First-principles data

MgLa2N2 in I4/mmm, (100) surface, 9.3 Å film / PET-OMat-S (machine-learned potential) / surface energy 0.94 J/m²
Au1 Ni1 Sn4 in P4/mmm, tetragonal, (101) surface, 3.7 Å thin film / HSE06 (remark: doubtful: it includes the strain energy of another functional's geometry) / surface energy 0.51 J/m²